DFT results

[MACE-MPA-0 (machine-learned potential)] TiHf2NbO8 in P1, neutral Hf vacancy (site 2 of 2), 36-atom cell, from the pure elements: formation energy = 6.71 eV
[PET-OMAD-S (machine-learned potential)] Ti2TaGe2 in P4/mbm: volume = 15.7 Å³/atom
[HSE06+D3(BJ)] W2Se3Te in P1, S substitutional on Se (S_Se) (site 5 of 6), 1/12 substitution: substitution energy = -0.53 eV
[DFT-PBEsol] TiNiCuZn in F-43m: density of states within about 0.4 eV of the Fermi level = 0.707 states/eV per atom
[DFT-r2SCAN] Nb4WCr3N4 in Amm2, neutral vacant Nb site (Va_Nb) (site 2 of 3), 24-atom simulation cell, with respect to the elemental phases: formation energy = 3.27 eV
[HSE12s] TiFe2Al5 in I4/mmm: density of states within about 0.2 eV of the Fermi level = 0.295 states/eV per atom, spin polarisation near the Fermi level = -7.97 %, largest spin moment on one atom = 3.159 μB
[HSE03+SOC] Au3Cu2 in C2/m, (001) surface, 8.9 Å film (remark: doubtful: it includes the strain energy of another functional's geometry): surface energy = 1.12 J/m2; vs measured: Cu0.4Au0.6 (alloy): mean surface energy 0.91 J/m² (1123 K)
[DFT-HSE06] Pt3S2Se2Te2 in Cm, (010) surface, 3.8 Å film: ionization energy = 5.75 eV
[DFT-PBEsol] LaRuSn3 in I4mm, (100)-oriented surface, 9.5 Å thick: surface energy = 1.01 J/m2
[DFT-PBEsol] dimolybdenum carbide in P-31m, Si substitutional on C (Si_C) (site 1 of 2), 1/9 substitution: substitution energy = 2.83 eV
[DFT (LDA)] W2Ir5Pt in Amm2, Ag substitutional on Ir (Ag_Ir) (site 2 of 3), 1/20 substitution: density of states within about 0.4 eV of the Fermi level = 0.698 states/eV per atom
[DFT-HSE06] Nb4WSi3 in I4/mcm, (101) surface, 9.0 Å film: work function = 4.08 eV
[DFT-HSE06] PdNi3 in R-3m, (10-10)-oriented surface, 5.9 Å thick (remark: doubtful: it includes the strain energy of another functional's geometry): surface energy = 1.60 J/m2
[DFT-HSE06] Ag2Sb2Se5S in Cm (remark: doubtful: it includes the strain energy of another functional's geometry): energy of mixing from AgSbSe3 and AgSbS3 in the C2/m structure = -1.373 meV/atom
[DFT-HSE06] MoIr3 in P63/mmc, Nb substitutional on Mo (Nb_Mo), 25% Nb doping: density of states within about 0.4 eV of the Fermi level = 0.440 states/eV per atom
[DFT-r2SCAN] CoAg2Cu2 in I4/mmm: volume = 13.8 Å³/atom
[DFT-HSE06] PdNiCuIn2 in P3m1, neutral vacant Ni site (Va_Ni), 30-atom simulation cell, with respect to the elemental phases (remark: doubtful: it includes the strain energy of another functional's geometry): formation energy = 0.08 eV
[DFT-PBEsol] 2H-ScCuO2, W substitutional on Sc (W_Sc), 1/8 substitution: substitution energy = 6.80 eV
[DFT-r2SCAN] MgIrNiGa in F-43m, Co substitutional on Ni (Co_Ni), 1/8 substitution: lattice constant a = 5.983 Å, mean distance from the doped site to its 8 nearest neighbours = 2.580 Å, change in volume per atom = -0.261 %
[PET-OMat-S (machine-learned potential)] LaRuIn in P31m, neutral La-on-Ru antisite (next to 3 In and 6 La), 27-atom cell, from the pure elements: formation energy = 1.17 eV
[EAM (force field)] FePt4Ni4 in I4/mmm: volume = 12.4 Å³/atom
[DFT-PBEsol] stannite Cu2HgSnTe4, Ni substitutional on Sn (Ni_Sn), 1/4 substitution (remark: doubtful: the moment doesn't fit the electron count, so bands are partly filled on this k-mesh): net spin moment of the cell = 0.501 μB, largest spin moment on one atom = 0.233 μB
[DFT-PBEsol] MgY2HfO6 in P21/c: volume = 12.0 Å³/atom
[HISS] FeBi2F8 in C2/m, (110) surface, 11.5 Å film (remark: doubtful: it includes the strain energy of another functional's geometry): surface energy = 0.48 J/m2
[PET-OMAD-S (machine-learned potential)] pentaniobium trisilicide in Fmmm, Hf substitutional on Nb (Hf_Nb) (4-fold site), 1/20 substitution: substitution energy = 0.00 eV
[DFT-r2SCAN] AuCoO2 in R-3m, (10-10)-oriented surface, 8.3 Å thick: net magnetic moment = 0.30 μB/atom
[DFT-HSE06] YAP (yttrium orthoaluminate), La substitutional on Y (La_Y), 1/8 substitution: lattice constant a = 5.324 Å, lattice constant b = 7.396 Å, lattice constant c = 5.200 Å, mean distance from the doped site to its 8 nearest neighbours = 2.498 Å, change in volume per atom = 1.084 %
[DFT-r2SCAN] TiNbMo6 in Amm2, neutral Ti on the Mo site (Ti_Mo) (site 4 of 4), 32-atom simulation cell, with respect to the elemental phases: formation energy = 0.01 eV
[PET-OMat-S (machine-learned potential)] Ni6Si7Ge in Pm: transverse speed of sound in a polycrystal = 2.844 km/s, elastic Debye temperature = 403.1 K
[PET-OMAD-S (machine-learned potential)] Ti2Mo4Si5 in C2/c, neutral Ti-on-Si antisite (next to 4 Mo, 2 Si and 4 Ti), 44-atom cell, from the pure elements: formation energy = 1.84 eV
[DFT-r2SCAN] PtAuGa2 in Pmc21, (010)-oriented surface, 12.7 Å thick: mean distance to the nearest neighbour = 2.532 Å, distance between the film's outermost nuclei = 11.37 Å, shortest distance between two atoms = 2.517 Å
[DFT (LDA)] Sr4CaBi2O2 in P4/mmm (remark: doubtful: it includes the strain energy of another functional's geometry): formation energy = -1.92 eV/atom